Calculated properties

cassiterite (tin(IV) oxide), Ga_Sn-Zn_Sn associate, charge -2, spin 1/2, about Cs symmetry, nucleus: Sn with 6 O at 2.05 to 2.09 Å, 3.63 Å from the atom with the most spin by DD-PBE0 on HSE06 geometries (remark: the isotropic part lacks core polarization) -> Fermi contact term of the ¹¹⁹Sn hyperfine interaction 12.4 MHz, ¹¹⁹Sn dipolar hyperfine coupling T (A∥ = a_iso + 2T) -0.47 MHz